{"formula": "Ca2RhPt3", "sg": "R-3m", "xc": "DFT-PBEsol", "formation energy [eV per atom]": -0.82}
{"formula": "ordered PbSe0.8Te0.2", "sg": "Immm", "xc": "MS1", "remark": "doubtful: it includes the strain energy of another functional's geometry", "formation energy [eV per atom]": -0.47}
{"formula": "CaYCo2Ga", "sg": "Imm2", "xc": "DFT-HSE06", "formation energy [eV per atom]": 0.08}
{"formula": "ordered RhIn0.2Al0.8", "sg": "P4/mmm", "xc": "DFT-PBEsol", "formation energy [eV per atom]": -0.96}
{"formula": "Ba3PbO5", "sg": "P-43m", "xc": "OFR2", "formation energy [eV per atom]": -2.13}
{"formula": "CrPS3", "sg": "C2/m", "xc": "DFT-r2SCAN", "remark": "doubtful: it includes the strain energy of another functional's geometry", "formation energy [eV per atom]": -0.53}
{"formula": "Ti8P2Sb5As", "sg": "Fmm2", "xc": "SevenNet-0 (machine-learned potential)", "remark": "doubtful: it relaxed to a cell whose proportions differ from the given one's by over 8%", "formation energy [eV per atom]": -0.71}
{"formula": "Ir4Bi4TeS3", "sg": "R3", "xc": "LAK", "formation energy [eV per atom]": -0.22}
{"formula": "PbSnHgSe3", "sg": "P2_1/m", "xc": "DFT-r2SCAN", "formation energy [eV per atom]": -0.37}
{"formula": "V2Cu", "sg": "P-3m1", "xc": "PET-OMat-S (machine-learned potential)", "formation energy [eV per atom]": 0.18}
{"formula": "WCoGe", "sg": "Pnma", "xc": "N12", "formation energy [eV per atom]": -0.22}
{"formula": "Mn3Ge", "sg": "I4/mmm", "xc": "PET-OMat-S (machine-learned potential)", "formation energy [eV per atom]": -0.12}